DFT results

We ran r2SCAN on Hf3Ti2Rh3 (space group Immm) and found that its Ti-projected spin moment magnitude from a calculation with spin-orbit coupling is 0.59 μ_B.
When AmCu2 (space group P6/mmm) is calculated with r2SCAN, the Am-projected spin moment magnitude from a calculation with spin-orbit coupling is 6.15 μ_B.
We ran r2SCAN on tetragonal VW2Ir9 intermetallic (space group No. 123) and found that its V-projected spin moment magnitude from a calculation with spin-orbit coupling is 1.07 μ_B and its total spin moment M_spin with spin–orbit coupling (SOC) is 0.88 μB per formula unit.
When monoclinic potassium thallium plutonium oxide (K2Tl3PuO6) (space group No. 12) is calculated with r2SCAN, the Pu-projected spin moment magnitude from a calculation with spin-orbit coupling is 1.04 μ_B.
When cubic potassium cadmium neptunium oxide (K4CdNp3O12) (space group No. 229) is calculated with r2SCAN, the Np-projected spin moment magnitude from a calculation with spin-orbit coupling is 0.90 μ_B.
We ran r2SCAN on rhombohedral lithium chromium hafnium sulfide (Li4CrHf3S8) (space group No. 166) and found that its Cr-projected spin moment magnitude from a calculation with spin-orbit coupling is 3.37 μ_B and its total spin moment M_spin with spin–orbit coupling (SOC) is 3.78 μB per formula unit.
When rhombohedral cobalt tin oxide (CoSnO3) (space group No. 148) is calculated with r2SCAN+U, the Co-projected spin moment magnitude from a calculation with spin-orbit coupling is 2.61 μ_B.
When CoGeTeO6 (space group P-31c) is calculated with r2SCAN+U, the Co-projected spin moment magnitude from a calculation with spin-orbit coupling is 2.68 μ_B.
We ran r2SCAN on monoclinic Co3Rh2Ir4 intermetallic (space group No. 12) and found that its Co-projected spin moment magnitude from a calculation with spin-orbit coupling is 2.05 μ_B, its Rh-projected spin moment magnitude from a calculation with spin-orbit coupling is 0.21 μ_B and its total spin moment M_spin with spin–orbit coupling (SOC) is 7.18 μB per formula unit.
When K2Ni2PuS4 (space group C2/m) is calculated with r2SCAN, the Ni-projected spin moment magnitude from a calculation with spin-orbit coupling is 1.03 μ_B, the Pu-projected spin moment magnitude from a calculation with spin-orbit coupling is 4.23 μ_B and the S-projected spin moment magnitude from a calculation with spin-orbit coupling is 0.12 μ_B.
When cubic TaNbMoFe intermetallic (space group No. 216) is calculated with r2SCAN, the Fe-projected spin moment magnitude from a calculation with spin-orbit coupling is 1.61 μ_B.
When cubic barium magnesium iridium oxide (Ba2MgIrO6) (space group No. 225) is calculated with r2SCAN, the Ir-projected spin moment magnitude from a calculation with spin-orbit coupling is 1.03 μ_B and the O-projected spin moment magnitude from a calculation with spin-orbit coupling is 0.17 μ_B.
We ran r2SCAN on Li2Pb3PuS6 (space group C2/m) and found that its Pu-projected spin moment magnitude from a calculation with spin-orbit coupling is 3.86 μ_B.
When triclinic barium chromium tin chloride (BaCrSn2Cl8) (space group No. 2) is calculated with r2SCAN+U+rVV10, the Cr-projected spin moment magnitude from a calculation with spin-orbit coupling is 3.47 μ_B.
We ran r2SCAN on HfNb3Co8 (space group P3m1) and found that its Hf-projected spin moment magnitude from a calculation with spin-orbit coupling is 0.27 μ_B and its total spin moment M_spin with spin–orbit coupling (SOC) is 11.93 μB per formula unit.
We ran r2SCAN on orthorhombic Na3Cm2(BO3)3 (space group No. 38) and found that its absolute local spin moment on curium including SOC is 6.27 μ_B.